Computed values

* one Xe atom on free-standing monolayer h-BN with a six-atom hole (one ring) whose 6 rim atoms each carry one H, in its physisorption well: r2SCAN+rVV10 distance from the sheet's mid-plane 2.90 Å, lateral distance from the defect's centre 0.26 Å, Bader charge of Xe 0.01 e, shortest distance from the guest Xe to the sheet's H 3.46 Å, shortest distance from the guest Xe to the sheet's B 4.06 Å, largest displacement of an atom of the sheet 0.26 Å
* isolated titanium atom on a free-standing hexagonal BN monolayer with a single boron vacancy, at the transition state for passing through: r2SCAN+rVV10 distance from the sheet's mid-plane 0.35 Å, Bader charge of Ti 1.68 e, Hirshfeld moment of Ti 0.87 μB, net spin moment 1 μB, shortest Ti-N distance 1.83 Å, deformation energy of the sheet 1.18 eV
* Ti (single atom) / free-standing pristine 1L 1H-MoS₂, where it lands: r2SCAN+rVV10 (remark: this method missed its lab check) distance from the sheet's mid-plane 2.96 Å
* Co (single atom) / free-standing pristine 1L 1H-TaS₂, at the transition state for passing through: rev-vdW-DF2 distance from the sheet's mid-plane 0.09 Å, Bader charge of Co 0.23 e, Hirshfeld moment of Co 0.41 μB, net spin moment 0.62 μB, shortest Co-S distance 2.29 Å, shortest Co-Ta distance 2.32 Å
* single Zn atom on freestanding 1H-MoS₂ monolayer with two adjacent S column vacancies (four S atoms missing), at the transition state for passing through: r2SCAN+rVV10 distance from the sheet's mid-plane 0.22 Å, Bader charge of Zn 0.04 e, Hirshfeld moment of Zn 0.00 μB, net spin moment 0 μB, shortest Zn-Mo distance 2.36 Å, shortest Zn-S distance 2.42 Å
* one tantalum atom on an unsupported 1H-WSe₂ monolayer with a pair of selenium vacancies stacked directly above one another in the two faces, where it lands: r2SCAN+rVV10 (remark: this method missed its lab check) distance from the sheet's mid-plane 1.76 Å
* Sn adatom on pristine freestanding monolayer h-BN, where it lands: r2SCAN+rVV10 (remark: this method missed its lab check) distance from the sheet's mid-plane 2.72 Å
* one Zr atom on free-standing monolayer h-BN with a single B vacancy, at the transition state for passing through: r2SCAN+rVV10 distance from the sheet's mid-plane 0.08 Å, Bader charge of Zr 1.85 e, Hirshfeld moment of Zr 0.77 μB, net spin moment 1 μB, shortest Zr-N distance 1.96 Å, shortest Zr-B distance 2.63 Å
* single Au atom on freestanding pristine monolayer PtSe₂ in the 1T phase, at the transition state for passing through: r2SCAN+rVV10 distance from the sheet's mid-plane 0.48 Å, Bader charge of Au 0.10 e, Hirshfeld moment of Au 0.03 μB, net spin moment 1 μB, shortest Au-Se distance 2.41 Å, shortest Au-Pt distance 2.49 Å
* Sn adatom on free-standing graphene with a divacancy having 4 edge C atoms substituted by N, where it lands: r2SCAN+rVV10 (remark: this method missed its lab check) distance from the sheet's mid-plane 1.26 Å
* isolated Sr atom on free-standing monolayer h-BN with a tetravacancy (one N and its 3 neighbours removed) whose 6 rim sites are occupied by O, where it lands: r2SCAN+rVV10 (remark: this method missed its lab check) distance from the sheet's mid-plane 0.01 Å
* one rhodium atom on an unsupported 1T-HfS₂ monolayer with two sulfur vacancies, one on each side, at the closest possible distance, at the transition state for passing through: r2SCAN+rVV10 distance from the sheet's mid-plane 0.12 Å, Bader charge of Rh -0.56 e, shortest Rh-S distance 2.37 Å, shortest Rh-Hf distance 2.41 Å, deformation energy of the sheet 1.03 eV
* one Cs atom on free-standing pristine monolayer 1T-TiS2, where it lands: r2SCAN+rVV10 (remark: this method missed its lab check) distance from the sheet's mid-plane 4.12 Å
* single platinum atom on free-standing graphene with a four-atom vacancy centred on one C with its three neighbours, its 6 edge atoms each bonded to one H, at the transition state for passing through: r2SCAN+rVV10 (remark: an electronic state is unsure) distance from the sheet's mid-plane 0.60 Å, Bader charge of Pt 0.17 e, Hirshfeld moment of Pt 0.00 μB, net spin moment 0 μB, shortest Pt-C distance 2.07 Å, deformation energy of the sheet 1.57 eV
* one oxygen atom on defect-free free-standing single-layer hexagonal BN, where it lands: r2SCAN+rVV10 distance from the sheet's mid-plane 1.43 Å, Bader charge of O -0.84 e, magnetic moment in the PAW sphere of O 0.00 μB, shortest distance from the guest O to the sheet's B 1.47 Å, shortest distance from the guest O to the sheet's N 1.51 Å, largest displacement of an atom of the sheet 0.57 Å
* one palladium atom on an unsupported 1T-PtSe₂ monolayer with two selenium vacancies, one on each side, at the closest possible distance, at the transition state for passing through: r2SCAN+rVV10 distance from the sheet's mid-plane 0.37 Å, Bader charge of Pd 0.06 e, Hirshfeld moment of Pd 0.00 μB, net spin moment 0 μB, shortest Pd-Pt distance 2.39 Å, deformation energy of the sheet 1.03 eV
* one Sn atom on free-standing pristine monolayer GaS, at the transition state for passing through: r2SCAN+rVV10 distance from the sheet's mid-plane 1.17 Å, Bader charge of Sn 0.11 e, Hirshfeld moment of Sn 0.00 μB, net spin moment 0 μB, shortest Sn-Ga distance 2.59 Å, deformation energy of the sheet 5.69 eV
* Ir (single atom) / free-standing pristine 1L InSe, where it lands: r2SCAN+rVV10 (remark: this method missed its lab check) distance from the sheet's mid-plane 2.65 Å
* single Ir atom on suspended pristine single-layer h-BN, 4% biaxial tension applied, at the transition state for passing through: r2SCAN+rVV10 distance from the sheet's mid-plane 0.05 Å, Bader charge of Ir -0.12 e, Hirshfeld moment of Ir 0.65 μB, net spin moment 1 μB, shortest Ir-B distance 1.89 Å, shortest Ir-N distance 1.92 Å
* lone Ru atom on free-standing graphene with a V3 trivacancy, where it lands: r2SCAN+rVV10 (remark: this method missed its lab check) distance from the sheet's mid-plane 0.36 Å
* Ca (single atom) / free-standing pristine 1L 1H-MoS₂, where it lands: r2SCAN+rVV10 (remark: this method missed its lab check) distance from the sheet's mid-plane 3.49 Å
* one Pb atom on free-standing pristine monolayer 1T-ZrS2, at the transition state for passing through: r2SCAN+rVV10 distance from the sheet's mid-plane 1.33 Å, Bader charge of Pb 0.43 e, Hirshfeld moment of Pb 0.00 μB, net spin moment 0 μB, shortest Pb-S distance 2.58 Å, shortest Pb-Zr distance 2.87 Å
* single Nb atom on freestanding 1H-WS₂ monolayer with two adjacent S column vacancies (four S atoms missing), where it lands: r2SCAN+rVV10 (remark: this method missed its lab check) distance from the sheet's mid-plane 1.74 Å
* one Co atom on free-standing graphene with a single C vacancy under 4% biaxial tensile strain, at the transition state for passing through: r2SCAN+rVV10 distance from the sheet's mid-plane 0.00 Å, Bader charge of Co 0.56 e, shortest Co-C distance 1.72 Å, deformation energy of the sheet 0.21 eV
* lone Hf atom on free-standing graphene with a V3 trivacancy, at the transition state for passing through: r2SCAN+rVV10 distance from the sheet's mid-plane 0.01 Å, Bader charge of Hf 2.16 e, Hirshfeld moment of Hf 0.00 μB, net spin moment 0 μB, shortest Hf-C distance 2.08 Å, deformation energy of the sheet 2.74 eV
* single Cr atom on freestanding monolayer 1H-MoSe₂ with one Mo and its six coordinating Se atoms removed, at the transition state for passing through: r2SCAN+rVV10 distance from the sheet's mid-plane 0.36 Å, Bader charge of Cr 0.61 e, Hirshfeld moment of Cr 4.01 μB, net spin moment 0 μB, shortest Cr-Mo distance 2.99 Å, deformation energy of the sheet 1.08 eV
* isolated cadmium atom on a free-standing hexagonal BN monolayer with a single boron vacancy, where it lands: r2SCAN+rVV10 (remark: this method missed its lab check) distance from the sheet's mid-plane 1.54 Å
* lone Ir atom on substrate-free pristine single-layer graphene, where it lands: r2SCAN+rVV10 (remark: this method missed its lab check) distance from the sheet's mid-plane 2.06 Å
* single nitrogen atom on a pristine suspended single-layer 1H-MoS₂ membrane, where it lands: r2SCAN+rVV10 distance from the sheet's mid-plane 3.06 Å, Bader charge of N -0.95 e, magnetic moment in the PAW sphere of N 0.51 μB, shortest distance from the guest N to the sheet's S 1.52 Å, largest displacement of an atom of the sheet 0.05 Å, net spin moment 1 μB
* one V atom on free-standing monolayer 1H-MoS2 with O in place of both S atoms of one column, where it lands: r2SCAN+rVV10 (remark: this method missed its lab check) distance from the sheet's mid-plane 2.25 Å
* isolated Ni atom on free-standing monolayer 1H-MoS₂ containing a tilt grain boundary of misorientation angle 21.8° made of 5- and 7-membered rings with S-S homoelemental bonds, at the transition state for passing through: r2SCAN+rVV10 distance from the sheet's mid-plane 0.54 Å, Bader charge of Ni 0.34 e, Hirshfeld moment of Ni 0.44 μB, net spin moment 0 μB, shortest Ni-S distance 2.14 Å, shortest Ni-Mo distance 2.54 Å
* one sodium atom on an unsupported 1T-TiS₂ monolayer with two sulfur vacancies, one on each side, at the closest possible distance, at the transition state for passing through: r2SCAN+rVV10 distance from the sheet's mid-plane 0.73 Å, Bader charge of Na 0.86 e, Hirshfeld moment of Na 0.00 μB, net spin moment 3 μB, shortest Na-S distance 2.80 Å, shortest Na-Ti distance 2.93 Å